DFT results

r²SCAN run on low-density amorphous InGaZnO4 (5.53 g/cm³), Zn atom (bonded to 4 O; 3.49 Å from the defect) at an O vacancy holding one H (charge +1; as H on metal; the missing O was bonded to 3 In and 1 Ga; nearest metals Ga at 1.9 Å, In at 2.3 Å, In at 2.4 Å, In at 2.5 Å and In at 3.0 Å) (remark: not checked against measurements; a learned potential made the glass; without the cell's charged background, about 0.2 eV higher per unit of positive charge; with the core hole its sign may differ) finished: initial-state Zn 1s binding-energy shift (relative to its element's mean in the defect-free film) = 0.02 eV, initial-state Zn 1s binding-energy shift (relative to the same atom without the defect) = 0.07 eV